When H interstitial (H_i) near the interface, m-HfO₂(001) on a-SiO₂ (4.4 Å into the amorphous SiO2 from interface 2, bonded to 1 O at charge +1, bonded to 1 Si at charge -1) is calculated with HISS (remark: one site in one model; a metastable level in HSE06; the same calculation in HSE06 missed its lab check), the trap energy above the monoclinic HfO₂ valence band, 0/-1 transition is 3.33 eV.